Computed values

According to HSE06, the (010) surface plane of BaO3 (barium oxide) (Aea2) (7.1 Å thick film) has a surface energy of 0.38 J/m2.

At the PBEsol level, the (100) surface plane of YMn2B2 (yttrium manganese boride) (I4/mmm) (3.4 Å thick film) shows a surface energy of 2.56 J/m2.

At the r²SCAN level, the (100) surface plane of HfCoSi (hafnium cobalt silicide) (P4/nmm) (7.4 Å thick film) shows a surface energy of 2.61 J/m2.

At the WC level, the (100) surface of Ba3Sn2 (P43212) (13.1 Å film) (remark: doubtful: it includes the strain energy of another functional's geometry) shows a surface energy of 0.59 J/m2.

According to r2SCAN+SOC, the (110) surface plane of CuGaGe (copper gallium germanide) (F-43m) (4.1 Å thick film) (remark: doubtful: it includes the strain energy of another functional's geometry) has a surface energy of 0.86 J/m2.

According to MACE-MPA-0 (machine-learned potential), the (001) surface plane of Sr2AlO4 (strontium aluminum oxide) (I4/mmm) (18.7 Å thick film) has a surface energy of 0.62 J/m2.

At the r2SCAN+rVV10 level, the (100) surface of CaZn3Ga (I4mm) (8.3 Å film) (remark: doubtful: it includes the strain energy of another functional's geometry) shows a surface energy of 1.17 J/m2.

At the BEEF-vdW level, the (010) surface plane of AlBIn2Sb4 (Cm) (10.7 Å thick film) (remark: doubtful: it includes the strain energy of another functional's geometry) shows a surface energy of 0.29 J/m2.

According to MACE-MPA-0 (machine-learned potential), the (010) surface plane of La3Pt2Ge4 (lanthanum platinum germanide) (C2/m) (6.5 Å thick film) has a surface energy of 1.06 J/m2.

According to r2SCAN+rVV10, the (110) surface plane of zinc-blende BP (F-43m) (4.8 Å thick film) (remark: doubtful: it includes the strain energy of another functional's geometry) has a surface energy of 2.34 J/m2.

According to LDA, the (010) surface plane of In2ZrTe3 (indium zirconium telluride) (C2/m) (19.2 Å thick film) has a surface energy of 0.71 J/m2.

According to SOGGA, the (10-10) surface plane of Sc6Sn2Si (scandium tin silicide) (P-62m) (19.9 Å thick film) (remark: doubtful: it includes the strain energy of another functional's geometry) has a surface energy of 1.47 J/m2.

According to PBEsol, the (001) surface of CrFe2Pd8 (C2/m) (11.6 Å film) (remark: not the ground state) has a surface energy of 2.03 J/m2.

According to rev-vdW-DF2, the (100) surface plane of intermetallic MoPt2 (Immm) (9.6 Å thick film) (remark: doubtful: it includes the strain energy of another functional's geometry) has a surface energy of 2.68 J/m2.

According to MS-PBEl, the (100) surface of TaMo6 (I4/mmm) (7.9 Å film) (remark: doubtful: it includes the strain energy of another functional's geometry) has a surface energy of 3.59 J/m2.

According to PBEsol, the (001) surface of HfTa5Mo6 (Immm) (20.4 Å film) has a surface energy of 2.94 J/m2.

At the PET-OMat-S (machine-learned potential) level, the (100) surface plane of ThAu2Si2 (thorium gold silicide) (I4/mmm) (4.3 Å thick film) shows a surface energy of 1.09 J/m2.

According to HSE06, the (110) surface plane of intermetallic Sr2MgZn (P4/mmm) (5.5 Å thick film) (remark: doubtful: it includes the strain energy of another functional's geometry) has a surface energy of 0.45 J/m2.

At the LDA level, the (100) surface plane of CdHg2Zn2Te5 (cadmium mercury zinc telluride) (I-4m2) (4.5 Å thick film) (remark: doubtful: it includes the strain energy of another functional's geometry) shows a surface energy of 0.38 J/m2.

According to PBEsol, the (010) surface plane of arsenopyrite-type AsFeTe (9.1 Å thick film) has a surface energy of 1.23 J/m2.

At the CHGNet 0.3.0 (machine-learned potential) level, the (110) surface of GaVO4 (Cmcm) (9.2 Å film) shows a surface energy of 1.26 J/m2.

At the r²SCAN level, the (010) surface plane of Mg2Cd2HgS5 (magnesium cadmium mercury sulfide) (Cm) (4.1 Å thick film) shows a surface energy of 0.43 J/m2.

According to PET-MAD-S 1.6 (machine-learned potential), the (110) surface of BaIrIn2 (Cmcm) (4.1 Å film) has a surface energy of 0.78 J/m2.

At the PET-OMat-S (machine-learned potential) level, the (11-20) surface of NaPdO6I (P312) (10.3 Å film) shows a surface energy of 1.14 J/m2.

According to r2SCAN+SOC, the (110) surface plane of Ge2SnTe4 (C2/m) (3.9 Å thick film) (remark: doubtful: it includes the strain energy of another functional's geometry) has a surface energy of 0.23 J/m2.

According to r²SCAN, the (110) surface plane of intermetallic In8Sn3 (C2/m) (13.0 Å thick film) has a surface energy of 0.36 J/m2.

At the r2SCAN+SOC level, the (110) surface of PtCu2Al (F-43m) (8.4 Å film) (remark: doubtful: it includes the strain energy of another functional's geometry) shows a surface energy of 1.54 J/m2.

According to HSE06, the (110) surface plane of Ca2Ni3O8 (calcium nickel oxide) (C2/m) (10.0 Å thick film) has a surface energy of 1.15 J/m2.

At the r²SCAN level, the (11-20) surface plane of intermetallic IrRhCoNi (R3m) (5.3 Å thick film) (remark: doubtful) shows a surface energy of 2.55 J/m2.

At the r²SCAN level, the (11-20) surface plane of intermetallic Fe3CoNi (R3m) (7.4 Å thick film) (remark: not the ground state; doubtful: it includes the strain energy of another functional's geometry) shows a surface energy of 2.22 J/m2.

According to PBEsol, the (11-20) surface of InAu2SbBi2 (R3m) (9.4 Å film) has a surface energy of 0.55 J/m2.

At the PBEsol level, the (11-20) surface plane of intermetallic Mn2Fe5Co (R3m) (3.6 Å thick film) (remark: doubtful) shows a surface energy of 3.15 J/m2.